Calculated properties

Experiment gives LiTaO3 (R3c) a smallest direct gap of 4.9 eV (298 K). LiNbO3-type lithium tantalate was studied in r2SCAN, where its theoretical smallest direct gap equals 4.382 eV.
Within PBE, the CuAl2-type Ta2Ni(101) surface (7.7 Å thick film) is found to have a surface energy of 2.70 J/m².
The (11-20) surface of TaPbS2 (P63/mmc) (6.6 Å film) was studied in PBE, where its work function equals 4.11 eV.
Within PBE+D3(BJ), Ta2Nb2SSe7 (Cm) is found to have a density of states within about 0.4 eV of the Fermi level of 0.498 states/eV per atom.
A sheet of beta-GaSe (P63/mmc) (1 layer) was studied in SevenNet-l3i5+D3(BJ) (machine-learned potential), where its cleavage energy equals 0.31 J/m².
A Ga atom occupying a Sn lattice site (Ga_Sn) (next to 1 Si and 3 Sn) in ordered Sn0.5Ge0.25Si0.25 (R3m) (1 out of 14) was studied in PET-OMat-S (machine-learned potential), where its substitution energy equals -0.34 eV.
Fe3Ru intermetallic (Pm-3m) was studied in PET-OMat-S (machine-learned potential), where its volume equals 11.4 Å³ per atom.
An As atom occupying a S lattice site (As_S) in CdMgSSe (Pmm2) (1 out of 8) was studied in r2SCAN, where its lattice constant a equals 4.220 Å, its lattice constant b equals 4.235 Å, its lattice constant c equals 5.807 Å, its mean distance from the doped site to its 4 nearest neighbours equals 2.626 Å and its change in volume per atom equals 0.975 %.
ordered Hf0.5Zr0.5N (P-6m2) was studied in revPBE, where its theoretical band gap equals 0.00 eV.
The (010) facet of lithium metatitanate (Li2TiO3) (C2/c) (12.8 Å thick film) was studied in PBEsol, where its mean distance to the nearest neighbour equals 1.932 Å, its distance between the film's outermost nuclei equals 11.92 Å and its shortest distance between two atoms equals 1.780 Å.
Within PBEsol, ordered TiSi0.5Ge0.5 (C2/m) is found to have a density of states within about 0.2 eV of the Fermi level of 0.505 states/eV per atom and a mean Fermi velocity of 3.565 10⁵ m/s.
Within PBEsol, Co2HfSi2 (I4/mmm) is found to have a lattice constant a of 3.689 Å, a lattice constant c of 9.524 Å, a density of 9.035 g/cm³, a mean distance to the nearest neighbour of 2.342 Å and a shortest distance between two atoms of 2.214 Å.
Within HSE06@PBE, the (010) facet of In2GaAlN4 (indium gallium aluminum nitride) (Cm) (6.7 Å thick film) is found to have an electron affinity of 4.27 eV.
Experiment gives TiSi (Pnma) a formation enthalpy of -39.2 kcal/mol (298 K). titanium monosilicide (TiSi) (Cmmm) was studied in PBEsol, where its formation energy equals -0.62 eV per atom.
The (001) surface of rock-salt YN (Fm-3m) (7.4 Å film) was studied in PET-OMAD-S+D3(BJ) (machine-learned potential), where its surface energy equals 1.66 J/m².
the Si5C(100) surface (I-4m2) (H-terminated 3.6 Å slab) was studied in PBE, where its electron affinity equals 3.39 eV.